Computed values

Calculations on Cs2AuCl (R-3m) with vdW-DF2 yield an elastic modulus C33 of 16.15 GPa, an elastic modulus C44 of 10.05 GPa, a ν (Hill average) of 0.302, a speed of sound (longitudinal, polycrystalline) of 2.131 km/s, a polycrystalline shear wave velocity of 1.134 km/s and an elastic Debye temperature θD of 103.8 K.

Calculations on Mo3SnS7Te (P3m1) with rVV10 yield an elastic modulus C33 of 55.50 GPa, an elastic modulus C44 of 6.28 GPa and a ν (Hill average) of 0.297.

With PBEsol, we obtain for Cu2ZnHfS4 (I-42m) an elastic modulus C33 of 101.0 GPa, an elastic modulus C44 of 19.39 GPa, a ν (Hill average) of 0.405, a speed of sound (longitudinal, polycrystalline) of 4.476 km/s, a polycrystalline shear wave velocity of 1.788 km/s and an elastic Debye temperature θD of 225.1 K.

Calculations on ZrW3Se7Te (P3m1) with rVV10 yield an elastic modulus C33 of 55.77 GPa, an elastic modulus C44 of 10.62 GPa and a ν (Hill average) of 0.275.

Calculations on CdHg3Zn2S6 (P3m1) with PBEsol yield an elastic modulus C33 of 114.9 GPa, an elastic modulus C44 of 17.71 GPa, a ν (Hill average) of 0.360, a speed of sound (longitudinal, polycrystalline) of 3.819 km/s, a polycrystalline shear wave velocity of 1.785 km/s and an elastic Debye temperature θD of 210.1 K.

With HSE06, we obtain for LaCo4Al3 (R-3m) an elastic modulus C33 of 164.0 GPa, an elastic modulus C44 of 18.20 GPa and a ν (Hill average) of 0.359.

Calculations on Zr2SiPTe2 (P-4m2) with rev-vdW-DF2 yield an elastic modulus C33 of 48.23 GPa, an elastic modulus C44 of 21.64 GPa and a ν (Hill average) of 0.219.

With LDA, we obtain for Sr2SbBr (I4_1/amd) an elastic modulus C33 of 53.82 GPa, an elastic modulus C44 of 12.67 GPa, a ν (Hill average) of 0.245, a speed of sound (longitudinal, polycrystalline) of 3.511 km/s, a polycrystalline shear wave velocity of 2.040 km/s and an elastic Debye temperature θD of 209.7 K.

With HSE06, we obtain for CaPdGa6 (P4/mmm) an elastic modulus C33 of 127.8 GPa, an elastic modulus C44 of 31.39 GPa, a ν (Hill average) of 0.309, a speed of sound (longitudinal, polycrystalline) of 4.279 km/s, a polycrystalline shear wave velocity of 2.251 km/s and an elastic Debye temperature θD of 280.2 K.

With PBEsol, we obtain for TiSiS4 (I4_1/amd) an elastic modulus C33 of 261.6 GPa, an elastic modulus C44 of 51.14 GPa, a highest zone-center phonon frequency of the computed cell of 587.7 cm^-1, a ν (Hill average) of 0.287, a speed of sound (longitudinal, polycrystalline) of 7.164 km/s and a polycrystalline shear wave velocity of 3.913 km/s.

With PBEsol, we obtain for SrPt2Hg3 (P6/mmm) an elastic modulus C33 of 188.8 GPa, an elastic modulus C44 of 36.73 GPa, a ν (Hill average) of 0.369, a speed of sound (longitudinal, polycrystalline) of 3.094 km/s, a polycrystalline shear wave velocity of 1.411 km/s and an elastic Debye temperature θD of 169.0 K.

Calculations on CaRh2GaSi (I4mm) with HSE06 yield an elastic modulus C33 of 158.0 GPa, an elastic modulus C44 of 54.54 GPa, a ν (Hill average) of 0.274, a speed of sound (longitudinal, polycrystalline) of 5.413 km/s, a polycrystalline shear wave velocity of 3.018 km/s and an elastic Debye temperature θD of 386.5 K.

Calculations on Bi2Sn3As6 (R3m) with PBEsol yield an elastic modulus C33 of 73.60 GPa, an elastic modulus C44 of 41.99 GPa, a ν (Hill average) of 0.264, a speed of sound (longitudinal, polycrystalline) of 3.628 km/s, a polycrystalline shear wave velocity of 2.054 km/s and an elastic Debye temperature θD of 233.8 K.

With PBEsol, we obtain for KLi2Sb (R3m) an elastic modulus C33 of 33.06 GPa, an elastic modulus C44 of 2.35 GPa and a ν (Hill average) of 0.265.

With PBEsol, we obtain for RbLiWO4 (I-4) an elastic modulus C33 of 22.92 GPa, an elastic modulus C44 of 7.08 GPa, a ν (Hill average) of 0.280, a speed of sound (longitudinal, polycrystalline) of 2.843 km/s, a polycrystalline shear wave velocity of 1.571 km/s and an elastic Debye temperature θD of 196.8 K.

Calculations on Zr2Ti2BiSb (I4mm) with PBEsol yield an elastic modulus C33 of 190.1 GPa, an elastic modulus C44 of 27.32 GPa, a ν (Hill average) of 0.343, a speed of sound (longitudinal, polycrystalline) of 4.628 km/s, a polycrystalline shear wave velocity of 2.261 km/s and an elastic Debye temperature θD of 276.1 K.

Calculations on In5GaP4Bi2 (P3m1) with PBEsol yield an elastic modulus C33 of 94.30 GPa, an elastic modulus C44 of 14.75 GPa, a ν (Hill average) of 0.339, a speed of sound (longitudinal, polycrystalline) of 3.654 km/s, a polycrystalline shear wave velocity of 1.804 km/s and an elastic Debye temperature θD of 198.1 K.

With PBEsol, we obtain for CaAgF4 (I4/mcm) an elastic modulus C33 of 141.8 GPa, an elastic modulus C44 of 30.47 GPa, a ν (Hill average) of 0.332, a speed of sound (longitudinal, polycrystalline) of 5.062 km/s, a polycrystalline shear wave velocity of 2.538 km/s and an elastic Debye temperature θD of 354.8 K.

With vdW-DF3-opt2, we obtain for Cs2LiRhCl6 (P-3m1) an elastic modulus C33 of 42.49 GPa, an elastic modulus C44 of 5.72 GPa, a ν (Hill average) of 0.278, a speed of sound (longitudinal, polycrystalline) of 2.910 km/s, a polycrystalline shear wave velocity of 1.613 km/s and an elastic Debye temperature θD of 180.7 K.

With PBEsol, we obtain for Ir2In3 (P-3m1) an elastic modulus C33 of 278.7 GPa, an elastic modulus C44 of 49.02 GPa, an orientationally averaged unscreened plasma frequency of 5.317 eV, a Drude ħω_p (ab-plane component) of 5.787 eV, a c-axis unscreened plasma energy of 4.224 eV and a (ρλ)_avg over directions of 10.46 10⁻¹⁶ Ω m².

Calculations on BaLaZn2Ga2 (P-3m1) with PBEsol yield an elastic modulus C33 of 64.77 GPa, an elastic modulus C44 of 19.80 GPa, an orientationally averaged unscreened plasma frequency of 2.990 eV, a Drude ħω_p (ab-plane component) of 3.445 eV, a c-axis unscreened plasma energy of 1.754 eV and a (ρλ)_avg over directions of 27.41 10⁻¹⁶ Ω m².

Calculations on Ca2YGa3 (P4/mmm) with PBEsol yield an elastic modulus C33 of 77.74 GPa, an elastic modulus C44 of 48.22 GPa, an orientationally averaged unscreened plasma frequency of 4.648 eV, a Drude ħω_p (ab-plane component) of 5.022 eV, a (ρλ)_avg over directions of 16.67 10⁻¹⁶ Ω m² and a ρ0λ within the basal plane of 14.55 10⁻¹⁶ Ω m².

With rVV10, we obtain for TaHfS3Se (P3m1) an elastic modulus C33 of 48.64 GPa, an elastic modulus C44 of 12.25 GPa and a ν (Hill average) of 0.236.

With PBEsol, we obtain for La3LuNa4O4 (I4mm) an elastic modulus C33 of 15.90 GPa, an elastic modulus C44 of 9.36 GPa, a ν (Hill average) of 0.199, a speed of sound (longitudinal, polycrystalline) of 3.236 km/s, a polycrystalline shear wave velocity of 1.984 km/s and an elastic Debye temperature θD of 217.4 K.

With PBEsol, we obtain for SrV2PdSe8 (P-3) an elastic modulus C33 of 58.86 GPa, an elastic modulus C44 of 18.45 GPa, a ν (Hill average) of 0.346, a speed of sound (longitudinal, polycrystalline) of 3.366 km/s, a polycrystalline shear wave velocity of 1.633 km/s and an elastic Debye temperature θD of 190.2 K.

Calculations on V2Os (P-3m1) with PBEsol yield an elastic modulus C33 of 448.5 GPa, an elastic modulus C44 of 148.0 GPa, a ν (Hill average) of 0.297, a speed of sound (longitudinal, polycrystalline) of 6.131 km/s, a polycrystalline shear wave velocity of 3.296 km/s and an elastic Debye temperature θD of 464.5 K.

Calculations on HfTi4VN6 (P3m1) with PBEsol yield an elastic modulus C33 of 508.5 GPa, an elastic modulus C44 of 226.3 GPa, a ν (Hill average) of 0.237, a speed of sound (longitudinal, polycrystalline) of 8.670 km/s, a polycrystalline shear wave velocity of 5.088 km/s and an elastic Debye temperature θD of 792.7 K.

With PBEsol, we obtain for Rb3YCl6 (R-3) an elastic modulus C33 of 16.68 GPa, an elastic modulus C44 of 5.24 GPa, a ν (Hill average) of 0.340, a speed of sound (longitudinal, polycrystalline) of 2.823 km/s, a polycrystalline shear wave velocity of 1.391 km/s and an elastic Debye temperature θD of 142.7 K.

Calculations on Rb2TeO4 (I-42m) with LDA yield an elastic modulus C33 of 17.39 GPa, an elastic modulus C44 of 1.47 GPa, a ν (Hill average) of 0.439, a speed of sound (longitudinal, polycrystalline) of 2.668 km/s, a polycrystalline shear wave velocity of 0.879 km/s and an elastic Debye temperature θD of 98.86 K.

With PBEsol, we obtain for Ta3Mo4 (R-3m) an elastic modulus C33 of 352.9 GPa, an elastic modulus C44 of 126.7 GPa, a ν (Hill average) of 0.313, a speed of sound (longitudinal, polycrystalline) of 5.394 km/s, a polycrystalline shear wave velocity of 2.813 km/s and an elastic Debye temperature θD of 370.3 K.

With PBEsol, we obtain for YCuAl5 (P4/mmm) an elastic modulus C33 of 157.2 GPa, an elastic modulus C44 of 33.12 GPa, a ν (Hill average) of 0.269, a speed of sound (longitudinal, polycrystalline) of 6.153 km/s, a polycrystalline shear wave velocity of 3.458 km/s and an elastic Debye temperature θD of 441.2 K.

Calculations on LaY4Cu (P4/mmm) with PBEsol yield an elastic modulus C33 of 53.13 GPa, an elastic modulus C44 of 31.30 GPa, an orientationally averaged unscreened plasma frequency of 3.393 eV, a Drude ħω_p (ab-plane component) of 3.871 eV, a c-axis unscreened plasma energy of 2.139 eV and a (ρλ)_avg over directions of 12.74 10⁻¹⁶ Ω m².